First-principles data

In2Te2ClBr (Cm) by rVV10 => calculated minimum direct band gap 1.009 eV
Zr₄CoGa₃ intermetallic (Pmm2, no. 25) by PBEsol => density of electronic states g(E) within roughly 0.2 eV on either side of the Fermi level 0.724 states/eV per atom
Hf2Zr2Se7Te (Pm) by HSE06+D3 => calculated band-gap energy 0.42 eV
Ti₂SiN (R3̄m, no. 166) by HSE06 => cell volume per atom 12.3 Å³ per atom
Bi₂CuNaO₂S₂ (P4̄m2, no. 115) by LDA => cell volume per atom 16.5 Å³ per atom
C₂₀H₈Cl₄N₂ (P2₁/c, no. 14), under 3 GPa pressure by r²SCAN+D3(BJ) => minimum optical phonon frequency ω_min at the Γ point (imaginary modes negative) 35.80 1/cm
CsCl-type lanthanum monobismuthide by PBEsol => density of electronic states g(E) within roughly 0.2 eV on either side of the Fermi level 1.009 states/eV per atom, average vF 3.459 10⁵ m/s
Zr₂Ti₂W₃N₇ (zirconium titanium tungsten nitride) (R3m, no. 160), at the lattice parameters of Zr₂Ti₂Cr₃N₇ by HSE06 => density of electronic states g(E) within roughly 0.4 eV on either side of the Fermi level 0.358 states/eV per atom